DFT results

In-Ga-Zn oxide (amorphous, 1:3:6 metal atomic ratio), Zn atom (bonded to 4 O; 2.61 Å from the defect) at an O vacancy with one H 2.9 Å away (charge -1; as H on metal; the missing O was bonded to 1 Ga and 2 Zn; the metals nearest to the vacant site are Ga at 1.5 Å, Zn at 1.7 Å, Zn at 1.8 Å, Zn at 2.7 Å and Ga at 3.3 Å) by r2SCAN (remark: not checked against measurements; a learned potential made the glass; metals trap two of the electrons, and in HSE06 such forms are almost never as stable as charge +1; without the cell's charged background, about 0.2 eV higher per unit of positive charge; with the core hole its sign may differ) → initial-state Zn 1s binding-energy shift (relative to its element's mean in the defect-free film) -0.15 eV, initial-state Zn 1s binding-energy shift (relative to the same atom without the defect) -0.29 eV
clean Cu(111) surface, band of the antisymmetric deformation of CH3 bonded to C (2 modes per cell) at the reacting site after the step EtSH → SEt* + H* (EtSH dissociates at a bond to H), cell area 0.9 nm² by r2SCAN+rVV10 (remark: not checked against measurements; the product may have lower forms) → infrared intensity (per cell, field normal to the surface) 6.7 km/mol
VSi2 (P6222), interstitial oxygen diffusion, direction of minimum diffusion coefficient: [001] by r2SCAN+rVV10 + harmonic transition-state theory on rescaled r2SCAN geometries and vibrations (remark: not checked against measurements; a lower path may have been missed) → log10 of the diffusivity in m²/s (100 °C) -16.8, log10 of the diffusivity in m²/s (400 °C) -12.2, log10 of the diffusivity in m²/s (800 °C) -10.1, activation energy of diffusion (Arrhenius slope at 400 °C) 0.76 eV, log10 of the diffusion prefactor D0 in m²/s (400 °C) -6.5
the aqueous conversion of [TiCl2(OH)(H2O)3] (octahedral, doublet) to [TiCl2(OH)(H2O)2] (trigonal bipyramidal, doublet), balanced by liquid water by r2SCAN-D4/SMD//B3LYP-D4 with no outer waters (remark: not checked against measurements) → standard Gibbs energy change at 25 °C 10.7 kJ/mol